First-principles data

Calculations on the reaction FC6H4NH2 → C6H5FN* + H* (by N-H scission, opening one of the surface's Si-O bonds) on SiOCH model surface of methylated a-SiO₂ (2.8 Si-CH₃/nm², 1.4 OH/nm²) (supercell area of 1.45 nm²) with r2SCAN+rVV10 (remark: one patch of a glass that a learned potential made; the slab may have a lower form) yield a length of the new H-O bond in the product of 0.97 Å and a length of the new N-Si bond in the product of 1.70 Å.